Task: estimate the r2SCAN with spin–orbit coupling result for holes in CsS₃ (space group P1̄, no. 2).
Answer: maximum S²σ/τ at 900 K 7.4 ×10¹⁰ W/(m K² s)